Nb$_{2}$LaO$_{6}$ (space group C2/m); r²SCAN; energy of formation: -3.14 eV per atom